formula  space group  functional  volume [Å³ per atom]
Ta5WN6  Pmm2  r2SCAN  10.7
Co7Ir3  P3m1  PET-OMat-S (machine-learned potential)  12.3